Simulation summary

At the DFT (PBEsol) level, GdScO3 in Pnma (-3% uniaxial strain along [001]) shows a first-shell Gd bond distance (max.) of 2.856 Å and an average transverse strain of 0.971 %.